DFT results

CoFe2Ni (space group P4/mmm, No. 123) / LDA (VWN) / mean density of states in a window of roughly ±0.2 eV centred on EF 1.106 states/eV per atom / spin polarization near EF -49.80 % / maximum spin magnetic moment on a single atom 2.551 Bohr magnetons